monoclinic HfTaS2Se2 (C2/m) by TM → electronic density of states near the Fermi level (within about 0.2 eV) 0.367 states/eV per atom
hexagonal LiBa2AgP2 (P-6m2) by SOGGA11 → atomic volume 26.5 Å³/atom
tetragonal Co2PdFe9 (P4/mmm) by r2SCAN → magnetization M 2.41 Bohr magnetons per atom
η-AuSn4 (Ccce), +1.2% uniaxial strain along [100] by MS-B86bl → electronic density of states near the Fermi level (within about 0.2 eV) 0.444 states/eV per atom
monoclinic sulfur(VI) oxide (P21/c), +1% uniaxial strain along [001] by HSE06+D3(BJ) → theoretical E_g^dir 7.614 eV
tetragonal Au3AsS4 (I-42m) by LAK (remark: doubtful: it includes the strain energy of another functional's geometry) → formation energy 0.04 eV atom⁻¹
tetragonal Mn4Ni5 (I4/mmm) by CHGNet 0.3.0 (machine-learned potential) (remark: not the ground state) → atomic volume 11.9 Å³/atom
Cr3Al4In4 (Cm) by BEEF-vdW (remark: not the ground state) → magnetization M 0.69 Bohr magnetons per atom
tetragonal ordered Mg0.25Zn0.75Se (P-4m2), on the lattice of CdZn3Se4 by PBEsol → mean NN distance 2.478 Å, average Mg-site bond length (4 nearest neighbors) 2.568 Å
monoclinic ordered Ta0.5Nb0.5As (Cm) by r2SCAN → atomic volume 17.7 Å³/atom
CdAl4P4Te (R3m) by SCAN (remark: doubtful: it includes the strain energy of another functional's geometry) → formation energy -0.60 eV atom⁻¹
orthorhombic Pt2CoPdNi4Si4 (Amm2), -1% biaxial strain in the (001) plane by HSE06 → electronic density of states near the Fermi level (within about 0.4 eV) 0.186 states/eV per atom, E_strained − E_unstrained 2.538 meV per atom, avg. in-plane stress (+ = tension) -3.481 GPa